Computed values

crystal; system; method; remark; result
AlN(0001) with 3/4 ML of F (1 ML = one per top-layer Al atom); "surface Al atom (bonded to 3 N, and to S of the adsorbate; 1.7 Å below the adsorbate-free surface's top heavy atom) beside intact adsorbed H2S, surface coverage 1.00 nm⁻²"; r²SCAN ΔSCF on r²SCAN+rVV10 geometries; "its lab check passed, but had no case like this; the slab has an unscreened polarization field; the slab's own field lowers the top's lines by roughly 0.55 eV against the substrate's; its calibration, in a metal, may not carry over; a bond of the surface opens"; Al 2p3/2 BE (vs. E_vac of the adsorbate-free surface, one-point calibration to experiment) 80.19 eV
clean (110) surface of InP; reaction InCH3(g) → InCH3* (adsorption of a growth species), surface cell area 1.47 nm²; HSE06-D3(BJ)//r²SCAN+rVV10; not checked against measurements; ΔE_ads (negative when energetically favorable) -2.01 eV
adsorbate-free GaSb(110); "etch step (*Sb)2GaF → the surface without it + GaF(g) (GaF leaving; once the site has reacted with 1 HF), surface unit cell of 1.58 nm²"; r²SCAN+rVV10; "it's only for a move to another site; the saddle may be that of another motion"; "Ga-Sb distance at the transition state, a bond that the reaction breaks, shorter of two 2.76 Å; Ga-Sb distance at the transition state, a bond that the reaction breaks, longer of two 2.77 Å; lower limit of the imaginary vibrational frequency at the transition state 57 cm⁻¹"
interstitial F near the interface of amorphous HfO2 on amorphous InGaZn4O7; 1.9 Å into the amorphous HfO2 from interface 1, bonded to 3 Hf at charge +1, bonded to 4 Hf at charge -1; HISS; "one site in one model; includes a wider rearrangement of the stack; involves a charge at which the stack's own anions bond to each other; the defect moves or rebonds away from this site; the same calculation in HSE06 missed its lab check"; defect level (+1/-1) above E_V of a-InGaZn₄O₇ 1.85 eV